Q: What does r2SCAN+rVV10 give for SiMe3(NHSiMe3) adsorbed on Ru(0001), with a full layer of H in fcc hollows (non-dissociative adsorption, θ = 0.99 nm⁻²)?
A: The minimum non-bonding separation of adsorbate H from surface Ru is 2.97 Å.